Simulation summary

Calculations on a surface Si atom (bonded to 3 Si, and to B of the adsorbate; 0.1 Å below the adsorbate-free surface's top heavy atom) beside intact adsorbed BMe3 on clean Si(100)-p(2×2) surface with asymmetric dimers (adsorbed at a surface density of 0.85 × 10¹⁴ per cm²) with PBEsol ΔSCF on r2SCAN+rVV10 geometries (remark: its lab check passed, but had no case like this; at best metastable, as a reacted form is lower) yield a core-level Si 2p3/2 binding energy (from the vacuum level of the adsorbate-free surface, calibrated to one measured line) of 103.96 eV and a core-level Si 2p3/2 binding-energy shift (relative to the substrate's own line) of -0.38 eV.